cubic K2SiF6 (Fm-3m) was studied in r2SCAN+rVV10, where its lowest zone-centre optical mode frequency equals 85 cm^-1 and its maximum zone-center phonon frequency with LO-TO splitting equals 810 cm^-1.

Within r2SCAN, InAlO₃ (R3c) is found to have an average volume per atom of 10.2 Å^3/atom.

γ-silver sulfoiodide was studied in r2SCAN (remark: without LO-TO splitting), where its top zone-centre optical mode equals 249 cm^-1.

Within a calculation of effective masses (r2SCAN on HSE06+D3's structure, without spin-orbit coupling), 3R-ZrCl2 (R3m) is found to have a hole effective mass in the lightest direction of 0.45 m₀, a vertical energy spacing from the valence band edge to the next band below of 3.00 eV, a closest approach in energy of the next band to the lowest conduction band in the vicinity of the CBM of 0.62 eV and a smallest separation ΔE_min to the next band for near-edge hole states of 3.00 eV.

KBrCl₄ (P-1) was studied in r2SCAN, where its net magnetization equals 0.00 μ_B/atom.

Within HSE06+D3, AlGeSe (P-3m1) is found to have an average volume per atom of 23.3 Å^3/atom.

Within r2SCAN, hexagonal InGaO3 (P63/mmc) is found to have a heat of formation of -1.97 eV atom⁻¹.

Within r2SCAN+rVV10, KSbO₂ (Ama2) is found to have a ρ_calc of 3.82 g cm⁻³, an energy relative to the most stable decomposition products of 136 meV/atom and an atomisation energy per atom of 3.91 eV atom⁻¹.

Li₂CrO₂F (P-3m1) was studied in a learned potential, at 300 K with vibrations, on a structure that the potential relaxed and DFT didn't, where its mean atomic volume at T = 300 K from a machine-learned force field with lattice vibrations equals 8.63 Å^3/atom.

Within a learned potential, Reuss's bound at 300 K, on a structure that the potential relaxed and DFT didn't, SrTcB₄ (Pbam) is found to have a MLIP-predicted bulk modulus (Reuss average) at 300 K of 174.4 GPa.

SnGeTe2 (R3m) (temperature: 600, bands: hse06, carriers: holes, doping: 19) was studied in perturbation theory (r2SCAN), where its ε_inf specified in the AMSET settings equals 40.0.

K₃Cu₃S₄ (P-6m2) was studied in r2SCAN, where its net magnetization equals 0.00 μ_B/atom.

NiAs-type titanium(II) selenide was studied in r2SCAN+rVV10, where its computed bandgap energy equals 0.00 eV.

Within r2SCAN, of the electrons alone, at long wavelengths, scheelite-type barium tungsten oxide is found to have a refractive index (RI) of 1.807 and a birefringence Δn of 0.000. In experiments on BaWO4 (I41/a), the refractive index is 1.84 (tetragonal, at 1064 nm).

ScAgSb2 (P4/nmm) was studied in PBEsol, where its average volume per atom equals 21.8 Å^3/atom.

Within r2SCAN, Mg₅Rh₆As₆ (Im-3m) is found to have a ρ_calc of 7.12 g cm⁻³, an energy relative to the most stable decomposition products of 37 meV/atom, an atomisation energy per atom of 4.11 eV atom⁻¹ and an electronic density of states at the Fermi level N(EF) of 0.32 per eV per atom.

RbNaMg₂F₆ (R3) was studied in r2SCAN (remark: without LO-TO splitting), where its top zone-centre optical mode equals 496 cm^-1.

Within r2SCAN+rVV10, gallium(II) oxide (Imm2) is found to have a net magnetization of 0.00 μ_B/atom.

Within r2SCAN, betaII-trilithium vanadate is found to have a ρ_calc of 2.69 g cm⁻³, an energy relative to the most stable decomposition products of -154 meV/atom and an atomisation energy per atom of 5.15 eV atom⁻¹.

Within r2SCAN, HfBe2 (P6/mmm) is found to have a solar absorptance of a flat surface of 40 %, a plasmonic figure of merit −ε′/ε″ at 800 nm of 0.58, a 800 nm reflectivity of 70 % and a T_vis (daylight, 10 nm thick film) of 39 %.

Within r2SCAN+rVV10, InSnCl₃ (R3c) is found to have a heat of formation of -1.11 eV atom⁻¹.

Ca₄HF₇ (Pm) was studied in r2SCAN, where its ρ_calc equals 3.36 g cm⁻³ and its atomisation energy per atom equals 5.16 eV atom⁻¹.

LiCaTeI (P4/mmm) was studied in r2SCAN+rVV10, where its ρ_calc equals 4.14 g cm⁻³, its energy relative to the most stable decomposition products equals 59 meV/atom and its atomisation energy per atom equals 3.54 eV atom⁻¹.

Within phonons alone in r2SCAN, at 300 K, Sc₂RuSi (Fm-3m) is found to have an electronic mean free path ℓ at T = 300 K calculated with r²SCAN of 5.0 nm.